First-principles data

MACE-MPA-0 (machine-learned potential) gives Sn4N [Cmmm, no. 65] (remark: without LO-TO splitting) a highest zone-center phonon of 225 cm-1. HSE predicts that Ta3GaC2 [P63/mmc] has a calculated band gap of 0.00 eV. r²SCAN+D3(BJ) gives Al4P2AsSb [R3m, no. 160] (at 2 GPa) a volume of 22.3 Å³/atom. HSE gives Zn3MoN4 [I-42m, no. 121] a density of 5.948 g/cm³, a mean distance to the nearest neighbour of 1.923 Å, a lattice constant a of 4.620 Å, a lattice constant c of 9.108 Å and a mean distance from the Mo site to its 4 nearest neighbours of 1.852 Å.